Calculated properties

polar Pca2₁ phase of Hf0.5Zr0.5O2 with 6.25 cat.% Ce, (001) layer strained biaxially by -2%, random alloy modelled by a single Hf15Zr15Ce2O64 SQS, no domain walls, long axis as 1 and polarization direction as 3, fluorite taken as the nonpolar reference / r2SCAN+rVV10 (remark: not checked against measurements) / piezoelectric constant e33: -0.99 C/m² / piezoelectric constant e31: -0.85 C/m² / piezoelectric constant e32: -1.71 C/m² / piezoelectric constant e15: -0.01 C/m² / piezoelectric constant e24: 0.82 C/m²
wurtzite-structure GaN with 16.7% of its cation sites occupied by Lu, (0001) growth plane, -2% biaxial strain, one quasi-random Ga40Lu8N48 simulation cell, free of domain walls / r²SCAN (remark: not checked against measurements) / piezoelectric constant e33: 0.74 C/m² / piezoelectric constant e31: -0.59 C/m² / piezoelectric constant e15: -0.40 C/m² / piezoelectric constant e31,f of a clamped film: -0.85 C/m²
wurtzite Al0.67Sc0.33N with B on 8.33% of the cation sites, (0001) film at +1% biaxial strain, one quasi-random Al28Sc16B4N48 cell, single domain / DFT-LDA (remark: not checked against measurements) / piezoelectric constant e33: 3.12 C/m² / piezoelectric constant e31: -0.85 C/m² / piezoelectric constant e15: -0.19 C/m² / piezoelectric constant e31,f of a clamped film: -3.40 C/m²
Sr-doped polar orthorhombic Hf0.5Zr0.5O2 (Pca2₁) with Sr on 3.12% of cation sites and charge-compensating vacancies on 1.56% of O sites, stress-free, one Zr16Hf15SrO63 SQS, monodomain, 1 = long axis, 3 = polarization direction with fluorite as the nonpolar reference / DFT-LDA (remark: not checked against measurements) / piezoelectric constant e33: -1.60 C/m² / piezoelectric constant e31: -1.05 C/m² / piezoelectric constant e32: -1.61 C/m² / piezoelectric constant e15: -0.15 C/m² / piezoelectric constant e24: 0.67 C/m²
wurtzite-structure AlN with 29.2% of its cation sites occupied by Sc, zero stress, one Al34Sc14N48 special quasirandom structure (SQS), single-domain / DFT-LDA / piezoelectric constant e33: 2.59 C/m² / piezoelectric constant e31: -0.80 C/m² / piezoelectric constant e15: -0.28 C/m² / piezoelectric constant e31,f of a clamped film: -2.48 C/m²
polar Pca2₁ phase of HfO2 with 3.12 cat.% Ca and 6.25 cat.% Nb, stress-free, one Hf29Nb2CaO64 SQS, monodomain, 1 = long axis, 3 = polarization direction with fluorite as the nonpolar reference / r²SCAN (remark: not checked against measurements) / piezoelectric constant e33: -1.26 C/m² / piezoelectric constant e31: -2.03 C/m² / piezoelectric constant e32: -1.52 C/m² / piezoelectric constant e15: -0.30 C/m² / piezoelectric constant e24: 0.69 C/m²
wurtzite GaN with La on 16.7% of the cation sites, (0001) film at -1% biaxial strain, one quasi-random Ga40La8N48 cell, single domain / r2SCAN+rVV10 (remark: not checked against measurements) / piezoelectric constant e33: 0.78 C/m² / piezoelectric constant e31: -0.60 C/m² / piezoelectric constant e15: -0.54 C/m² / piezoelectric constant e31,f of a clamped film: -0.88 C/m²
wurtzite GaN with Mg on 16.7% of the cation sites and Ta on 8.33% of the cation sites, stress-free, one quasi-random Ga36Mg8Ta4N48 cell, single domain / DFT-LDA (remark: not checked against measurements) / piezoelectric constant e33: 1.12 C/m² / piezoelectric constant e31: -0.44 C/m² / piezoelectric constant e15: -0.29 C/m² / piezoelectric constant e31,f of a clamped film: -0.82 C/m²
wurtzite-structure GaN with 8.33% of its cation sites occupied by La, (0001) growth plane, -2% biaxial strain, one quasi-random Ga44La4N48 simulation cell, free of domain walls / GGA-PBEsol (remark: not checked against measurements) / piezoelectric constant e33: 0.66 C/m² / piezoelectric constant e31: -0.66 C/m² / piezoelectric constant e15: -0.49 C/m² / piezoelectric constant e31,f of a clamped film: -0.87 C/m²
polar Pca2₁ phase of HfO2 with 6.25 cat.% Ti, (001) layer strained biaxially by +2%, random alloy modelled by a single Hf30Ti2O64 SQS, no domain walls, long axis as 1 and polarization direction as 3, fluorite taken as the nonpolar reference / r2SCAN+rVV10 (remark: not checked against measurements) / piezoelectric constant e33: -2.21 C/m² / piezoelectric constant e31: -3.71 C/m² / piezoelectric constant e32: -2.15 C/m² / piezoelectric constant e15: -0.73 C/m² / piezoelectric constant e24: 0.44 C/m²
wurtzite-structure AlN with 8.33% of its cation sites occupied by Gd, (0001) growth plane, -3% biaxial strain, one quasi-random Al44Gd4N48 simulation cell, free of domain walls / DFT-LDA (remark: not checked against measurements) / piezoelectric constant e33: 1.16 C/m² / piezoelectric constant e31: -0.79 C/m² / piezoelectric constant e15: -0.63 C/m² / piezoelectric constant e31,f of a clamped film: -1.17 C/m²
polar Pca2₁ phase of ZrO2 with 6.25 cat.% In and 6.25 cat.% Ta, stress-free, one Zr28In2Ta2O64 SQS, monodomain, 1 = long axis, 3 = polarization direction with fluorite as the nonpolar reference / r²SCAN (remark: not checked against measurements) / piezoelectric constant e33: -1.56 C/m² / piezoelectric constant e31: -2.34 C/m² / piezoelectric constant e32: -1.89 C/m² / piezoelectric constant e15: -0.34 C/m² / piezoelectric constant e24: 0.72 C/m²
polar Pca2₁ phase of HfO2 with 12.5 cat.% Sc and 12.5 cat.% Nb, stress-free, one Hf24Sc4Nb4O64 SQS, monodomain, 1 = long axis, 3 = polarization direction with fluorite as the nonpolar reference / GGA-PBEsol (remark: not checked against measurements) / piezoelectric constant e33: -1.36 C/m² / piezoelectric constant e31: -1.97 C/m² / piezoelectric constant e32: -1.62 C/m² / piezoelectric constant e15: -0.34 C/m² / piezoelectric constant e24: 0.73 C/m²
wurtzite ZnS, stress-free, single domain / GGA-PBEsol (remark: not checked against measurements) / piezoelectric constant e33: 0.17 C/m² / piezoelectric constant e31: -0.15 C/m² / piezoelectric constant e15: -0.10 C/m² / piezoelectric constant e31,f of a clamped film: -0.21 C/m²
polar Pca2₁ phase of HfO2 with 6.25 cat.% Al and 6.25 cat.% Ta, (001) layer strained biaxially by -2%, random alloy modelled by a single Hf28Al2Ta2O64 SQS, no domain walls, long axis as 1 and polarization direction as 3, fluorite taken as the nonpolar reference / GGA-PBEsol (remark: not checked against measurements) / piezoelectric constant e33: -0.80 C/m² / piezoelectric constant e31: -1.28 C/m² / piezoelectric constant e32: -1.51 C/m² / piezoelectric constant e15: -0.22 C/m² / piezoelectric constant e24: 0.66 C/m²
La-doped polar orthorhombic HfO2 (Pca2₁) with La on 6.25% of cation sites and charge-compensating vacancies on 1.56% of O sites, (111) layer strained biaxially by -2%, random alloy modelled by a single Hf30La2O63 SQS, no domain walls, long axis as 1 and polarization direction as 3, fluorite taken as the nonpolar reference / r2SCAN+rVV10 (remark: not checked against measurements) / piezoelectric constant e33: -1.85 C/m² / piezoelectric constant e31: -1.25 C/m² / piezoelectric constant e32: -1.71 C/m² / piezoelectric constant e15: -0.42 C/m² / piezoelectric constant e24: 0.63 C/m²
magnesium- and tin-codoped wurtzite AlN, with 8.33% and 8.33% of cation sites occupied, respectively, zero stress, one Al40Mg4Sn4N48 special quasirandom structure (SQS), single-domain / GGA-PBEsol (remark: not checked against measurements) / piezoelectric constant e33: 1.69 C/m² / piezoelectric constant e31: -0.67 C/m² / piezoelectric constant e15: -0.38 C/m² / piezoelectric constant e31,f of a clamped film: -1.24 C/m²
polar orthorhombic (Pca21) HfO2 with Sr on 3.12% of the cation sites and compensating vacancies on 1.56% of the O sites, (001) film at -3% biaxial strain, one quasi-random Hf31SrO63 cell, single domain, axis 1 the long one and 3 along the polarization as counted from fluorite / DFT-LDA (remark: not checked against measurements; functionals disagree widely) / piezoelectric constant e33: -0.77 C/m²
polar Pca2₁ phase of HfO2 with 6.25 cat.% Sn, (111) layer strained biaxially by +2%, random alloy modelled by a single Hf30Sn2O64 SQS, no domain walls, long axis as 1 and polarization direction as 3, fluorite taken as the nonpolar reference / GGA-PBEsol (remark: not checked against measurements) / piezoelectric constant e33: -1.86 C/m² / piezoelectric constant e31: -3.29 C/m² / piezoelectric constant e32: -1.95 C/m² / piezoelectric constant e15: -0.55 C/m² / piezoelectric constant e24: 0.54 C/m²
zinc- and vanadium-codoped wurtzite AlN, with 4.17% and 2.08% of cation sites occupied, respectively, zero stress, one Al45Zn2VN48 special quasirandom structure (SQS), single-domain / r²SCAN (remark: not checked against measurements) / piezoelectric constant e33: 1.45 C/m² / piezoelectric constant e31: -0.55 C/m² / piezoelectric constant e15: -0.28 C/m² / piezoelectric constant e31,f of a clamped film: -0.97 C/m²
Hf-doped wurtzite Al0.67Sc0.33N with Hf on 6.25% of cation sites and charge-compensating vacancies on 2.08% of cation sites, zero stress, one Al28Sc16Hf3N48 special quasirandom structure (SQS), single-domain / HSE (remark: not checked against measurements) / piezoelectric constant e33: 2.70 C/m² / piezoelectric constant e31: -0.65 C/m² / piezoelectric constant e15: -0.19 C/m² / piezoelectric constant e31,f of a clamped film: -2.53 C/m²
wurtzite-type ZnO containing 4.17 at.% substitutional sulfur on an anion basis, Zn48O46S2 supercell, zero stress, monodomain / DFT-LDA (remark: not checked against measurements) / piezoelectric constant e33: 1.29 C/m² / piezoelectric constant e31: -0.66 C/m² / piezoelectric constant e15: -0.51 C/m² / piezoelectric constant e31,f of a clamped film: -1.31 C/m²
polar Pca2₁ phase of ZrO2 with 6.25 cat.% Ce, (001) layer strained biaxially by -3%, random alloy modelled by a single Zr30Ce2O64 SQS, no domain walls, long axis as 1 and polarization direction as 3, fluorite taken as the nonpolar reference / GGA-PBEsol (remark: not checked against measurements; functionals disagree widely) / piezoelectric constant e33: -0.65 C/m²
polar orthorhombic (Pca21) HfO2 with Al on 6.25% of the cation sites and V on 6.25% of the cation sites, stress-free, one quasi-random Hf28Al2V2O64 cell, single domain, axis 1 the long one and 3 along the polarization as counted from fluorite / r2SCAN+rVV10 (remark: not checked against measurements) / piezoelectric constant e33: -1.79 C/m² / piezoelectric constant e31: -2.68 C/m² / piezoelectric constant e32: -1.55 C/m² / piezoelectric constant e15: -0.55 C/m² / piezoelectric constant e24: 0.78 C/m²